{"compound": "Ba7O32Ru8", "space_group": "P1", "method": "r2SCAN meta-GGA", "remark": "the magnetic order is undecided", "magnetic moment per atom [μ_B/atom]": 0.13}
{"compound": "ScGeSe3", "space_group": "Cmc21", "method": "r2SCAN+D4", "calculated VBM–CBM gap [eV]": 0.00}
{"compound": "HfGe", "space_group": "Cmcm", "method": "r2SCAN+rVV10", "magnetic moment per atom [μ_B/atom]": 0.00}
{"compound": "NaPt8", "space_group": "P-3m1", "method": "GGA-PBEsol", "ρ_calc [g/cm³]": 19.44, "formation energy with respect to competing phases [meV/atom]": 55, "N(E_F) [per eV per atom]": 1.33}
{"compound": "alpha-PbO2-type O2Sn", "space_group": "Pbcn", "method": "r2SCAN+rVV10", "magnetic moment per atom [μ_B/atom]": 0.00}
{"compound": "Pd3S8(10-11) surface", "space_group": "R-3", "system": "slab: large", "method": "r2SCAN meta-GGA", "DFT-r2SCAN adsorption energy of atomic hydrogen [eV]": -0.39, "OOH adsorption energy (r2SCAN) [eV]": 4.17, "r2SCAN adsorption energy of H relative to that of OOH [eV]": -4.56}
{"compound": "Ti2VSi2", "space_group": "P4/mbm", "method": "r2SCAN meta-GGA", "remark": "the magnetic order is undecided", "magnetic moment per atom [μ_B/atom]": 0.00}
{"compound": "Ga2Hf5Rh", "space_group": "I4/mcm", "method": "r2SCAN meta-GGA", "remark": "the magnetic order is undecided", "largest atom-resolved magnetic moment [μB]": 0.09, "magnetic polarization J [T]": 0.06, "magnitude of the spin polarisation P at the Fermi energy [%]": 17, "ferromagnetic stabilization energy relative to the lowest competing magnetic order [meV per magnetic atom]": 3}